Calculated properties

A neutral Zn vacancy (site 5 of 6) in CdZn6Se7 (R3m) (42-atom cell) was studied in r2SCAN, where its average outward displacement of the defect's nearest neighbors equals -0.079 Å and its maximum displacement of a host atom from its unrelaxed position equals 0.112 Å.
Within BLYP, a (110) slab of tetragonal Ag$_8$Sc (I4/mmm) (12.2 Å film) is found to have an E$_{vac}$ − E$_F$ of 3.63 eV.
CuNiO2 (I4122) was studied in MACE-MPA-0 (machine-learned potential), where its cell volume per atom equals 11.0 Å³ per atom.
SrTeO4 (I41/a) was studied in LMBJ, where its calculated widest gap in the density of states around E$_F$ equals 5.095 eV and its calculated energy gap between occupied and unoccupied states equals 5.095 eV.